## Pd3Cu2Ag (P-3m1)
rSCAN results
remark: doubtful: it includes the strain energy of another functional's geometry
mixing energy relative to PdCu and PdAg in the Pm-3m structure: 38.80 meV per atom